Calculated properties

| crystal | symmetry | system | method | result |
|---|---|---|---|---|
| MoIrPt2 intermetallic | C2/m, no. 12 | - | r2SCAN meta-GGA | formation energy -0.26 eV per atom |
| Cu3Ni16O19 (copper nickel oxide) | R3, no. 146 | - | r2SCAN+U | volume per atom 9.2 Å^3/atom |
| NbVAl2Si2 (niobium vanadium aluminum silicide) | C2, no. 5 | - | r2SCAN meta-GGA | net magnetization 0.00 Bohr magnetons per atom |
| NaAlS2 (sodium aluminum sulfide) | R-3m, no. 166 | - | HSE06 hybrid DFT | calculated lowest direct bandgap 4.11 eV |
| Li10Mg9Ta4O24 (lithium magnesium tantalum oxide) | P1, no. 1 | - | r2SCAN meta-GGA | net magnetization 0.00 Bohr magnetons per atom |
| α-Fe2O3 | R-3c | (01-12) surface, slab: large | the study of adsorption in HSE06+D4 (starting from r2SCAN's structures) | HSE06-D4 adsorption energy of OH 1.65 eV |
| Al23GdGe6O48 | Pm, no. 6 | - | HSE06 hybrid DFT | calculated band gap 5.55 eV |
| V4MgCa2Si8O22F2 | C2/m, no. 12 | - | r2SCAN+U | volume per atom 11.9 Å^3/atom |
| BaSrSF2 | P3m1 | - | r2SCAN meta-GGA | density 4.30 g/cm3; signed distance to the hull of all other phases (positive above) 41 meV atom⁻¹; cohesive energy of the solid 5.17 eV per atom |
| Rh2Pd5Au6Hg2Cd12 | C2/m | - | r2SCAN meta-GGA | net magnetization 0.00 Bohr magnetons per atom |
| ordered LaGe0.5Si0.5 | P2_1/m, no. 11 | - | r2SCAN meta-GGA | density 5.94 g/cm3; signed distance to the hull of all other phases (positive above) 30 meV atom⁻¹; cohesive energy of the solid 4.96 eV per atom |
| Rb3VSe4 | I-43m | - | r2SCAN meta-GGA | formation energy -1.22 eV per atom |
| MgAcSrAsO6 | P4_2/mmc, no. 131 | - | HSE06 hybrid DFT | calculated lowest direct bandgap 4.75 eV; calculated Eg^SOC 4.74 eV |
| Sr27O26 (strontium oxide) | Fm-3m, no. 225 | - | HSE06 hybrid DFT | volume per atom 17.6 Å^3/atom |
| Y9N11 (yttrium nitride) | P4/mmm, no. 123 | - | r2SCAN meta-GGA | net magnetization 0.00 Bohr magnetons per atom |
| CsPd6Te2 (cesium palladium telluride) | P4/mmm, no. 123 | - | r2SCAN meta-GGA | net magnetization 0.00 Bohr magnetons per atom |
| Zn5O4F2 | Pmn2_1, no. 31 | - | r2SCAN meta-GGA | bulk modulus B0 139 GPa |
| V14N15 (vanadium nitride) | P-6m2, no. 187 | - | GGA-PBEsol | shear elastic modulus 269 GPa; Young's modulus (Y) 645 GPa |
| Ca6Y2O9 (calcium yttrium oxide) | P-31m, no. 162 | (2-1-12)-oriented surface | r2SCAN meta-GGA | specific surface energy 0.80 J/m2 |
| Na8Ti8S31 (sodium titanium sulfide) | P1, no. 1 | - | r2SCAN+rVV10 | formation energy -1.15 eV per atom |
| V2O5 | Pnnm | - | HSE06 hybrid DFT | net magnetization 0.00 Bohr magnetons per atom |
| Ti37S40 (titanium sulfide) | P-6m2, no. 187 | - | r2SCAN meta-GGA | density 4.26 g/cm3; signed distance to the hull of all other phases (positive above) 33 meV atom⁻¹; cohesive energy of the solid 5.41 eV per atom; density of states at the Fermi level 0.23 per eV per atom |
| WMo2Ni3Pd3 intermetallic | Pmmn, no. 59 | - | r2SCAN meta-GGA | density 11.91 g/cm3; signed distance to the hull of all other phases (positive above) 47 meV atom⁻¹; density of states at the Fermi level 0.64 per eV per atom |
| Ga7Se10 (gallium selenide) | R32, no. 155 | - | r2SCAN meta-GGA | density 4.81 g/cm3; signed distance to the hull of all other phases (positive above) -1 meV atom⁻¹; cohesive energy of the solid 3.36 eV per atom |